Calculated properties

Sn₂MnTe₄ (C2/m, monoclinic), (100) slab, 20.3 Å slab; r2SCAN meta-GGA; net magnetization: 0.56 μB/atom
Mg₂Pd₃Sn₃ (P6₃/mcm, hexagonal), Pb on the Mg site (PbMg), 1-in-8 replacement; r2SCAN meta-GGA; a-axis length: 7.994 Å; cell length c: 5.793 Å; mean dopant–neighbour distance over the 14 closest atoms: 3.127 Å; lattice volume change on a per-atom basis: 2.036 %
RuRh₂ (I4/mmm, tetragonal), (001) slab, 17.0 Å slab; r2SCAN+SOC; electronic density of states near the Fermi level (within about 0.2 eV): 1.068 states/eV per atom
HfPd₉Sn₂ (P4/mmm, tetragonal), Zn on the Sn site (ZnSn), 1-in-4 replacement; DFT-LDA (remark: doubtful: it includes the strain energy of another functional's geometry); substitutional energy: 0.81 eV
Ca₆Pd₂Ge (P-62m, hexagonal); DFT (PBEsol); heat of formation: -0.49 eV atom⁻¹
hcp Al (P6₃/mmc, hexagonal), (10-11) slab, 15.3 Å slab; rev-vdW-DF2; electronic density of states near the Fermi level (within about 0.2 eV): 0.402 states/eV per atom
Sr₂Rh₃Sb₄ (Fmmm, orthorhombic), (110) slab, 10.3 Å slab; HSE06 hybrid DFT (remark: doubtful: it includes the strain energy of another functional's geometry); surface energy: 0.85 J/m2
PdNiTe (Pnma, orthorhombic), (010) slab, 9.4 Å slab; DFT (PBEsol); electronic density of states near the Fermi level (within about 0.2 eV): 0.574 states/eV per atom
Mn₆Al₂GaB₆ (C2/m, monoclinic); SevenNet-l3i5 (machine-learned potential); atomic volume: 9.2 Å³/atom
MnCo₂ (Cmcm, orthorhombic), (001) slab, 7.8 Å slab; DFT (PBEsol) (remark: doubtful); nearest-neighbor distance averaged over all atoms: 2.373 Å; distance between the top and bottom atomic planes of the slab: 5.838 Å; shortest interatomic distance: 2.349 Å
Hf2Fe3Sn (P63/mmc), (10-10) surface, 4.4 Å film; DFT (PBEsol); E_vac − E_F: 3.89 eV
V2NiCu (P4/mmm), (110) surface, 5.3 Å film; DFT (PBEsol); surface energy: 2.66 J/m2
KSrRhH6 (F-43m); r2SCAN+D3(BJ)-ATM; atomic volume: 12.6 Å³/atom
CrNi₅Zn₄ (P4/mmm, tetragonal), (110) slab, 5.5 Å slab; r2SCAN+rVV10; net magnetization: 0.38 μB/atom
Li₆Nb₂PO₆ (P1, triclinic), intermediate defect pair; r2SCAN meta-GGA; a-axis length: 6.174 Å; unit-cell edge length b: 6.799 Å; cell length c: 8.880 Å; d_min(P–P): 3.633 Å
MgCu2I4 (I-42m); PBEsol+D3(BJ); elastic modulus C44: 15.91 GPa; Poisson's ratio (Voigt–Reuss–Hill average): 0.342; aggregate compressional wave velocity V_P: 2.916 km/s; polycrystalline transverse sound velocity: 1.430 km/s; Θ_D (elastic): 154.4 K
Mg₈Bi (I4/mmm, tetragonal), (100) slab, 9.7 Å slab; DFT (PBEsol); surface energy: 0.74 J/m2
Y₆P₃TeSe₂ (P-1, triclinic), Br on the Se site (BrSe), 1-in-6 replacement; SCAN+rVV10 (remark: doubtful: it includes the strain energy of another functional's geometry); substitutional energy: 1.07 eV
Cd₃Zn₆Se₃AsTe₅ (P1, triclinic), close dopant pair; HSE06 hybrid DFT; computed largest E_g near the Fermi energy: 1.327 eV; computed energy separation between the highest filled and lowest empty states: 0.000 eV
ZnTe (Pmmn, orthorhombic), (100) slab, 8.6 Å slab; HSEsol; electron affinity (EA): 3.36 eV [expt.: ZnTe (zincblende, F-43m): electron affinity 3.53 eV]
Y₂RhSi₂ (C2/m, monoclinic), (010) slab, 6.3 Å slab; r2SCAN meta-GGA; nearest-neighbor distance averaged over all atoms: 2.596 Å; distance between the top and bottom atomic planes of the slab: 4.226 Å; shortest interatomic distance: 2.293 Å
BaAgIn₆ (P4/mmm, tetragonal), neutral Ba-site vacancy (VBa), vs. pure elements, 32 atoms/cell; DFT (PBEsol) (remark: doubtful); E_form: 3.10 eV
PtNi5Al6 (Pmmm), neutral O interstitial, 24-atom cell; AM05; electronic density of states near the Fermi level (within about 0.4 eV): 0.371 states/eV per atom
ScNi (Pm-3m, cubic), (110) slab, 17.7 Å slab; DFT-LDA; computed energy band gap: 0.00 eV
MnPtCuAl (F-43m); vdW-DF-cx; computed energy band gap: 0.00 eV
Ti₆AlInO₂ (Amm2, orthorhombic); r2SCAN meta-GGA; electronic density of states near the Fermi level (within about 0.4 eV): 0.598 states/eV per atom; mixing energy relative to Ti₃InO and Ti₃AlO in the Cmcm structure: 3.906 meV/atom
V₂TiMoO₈ (Immm, orthorhombic), N on the O site (N_O) (next to 1 Mo, 1 Ti and 1 V), 1-in-24 replacement; r2SCAN meta-GGA; substitutional energy: 2.96 eV
Ta₅Pt (C2/m, monoclinic), (100) slab, 14.4 Å slab; HISS; E_vac − E_F: 4.19 eV
Sr2MgS3 (P-3m1), (10-10) surface, 14.0 Å film; r2SCAN+D3(BJ); electron affinity (EA): 2.46 eV
RuB, (11-20) film, about 7 Å thick, with Co for the outermost Ru; DFT (PBEsol); E_vac − E_F: 4.54 eV
In₃Al₂N₂P₃ (Imm2, orthorhombic), (100) slab, 3.8 Å slab; r2SCAN meta-GGA; VBM depth below vacuum: 5.28 eV
Pt₂Pd₃ (I4/mmm, tetragonal), neutral Pt-site vacancy (VPt), 25-site supercell, μ_Pd at the Pd-rich limit; optB88-vdW (remark: doubtful: it includes the strain energy of another functional's geometry); E_form: 0.98 eV